Calculated properties

r2SCAN+D4 gives WOBr4 (I4) a crystallographic density Dx of 5.35 g/cc and an E_compound − E_competing phases of -29 meV/atom.